Calculated properties

| Crystal | Space group | System | Method | Work of adhesion at the interface with Al(001) calculated with the r2SCAN functional [J/m^2] | Adhesion-to-cohesion ratio for contact with aluminum (001) at the r²SCAN level |
|---|---|---|---|---|---|
| FeB-type HfSi | Pnma | partner: Al(001), face: (1 0 1) | DFT-r2SCAN | 2.74 | 1.27 |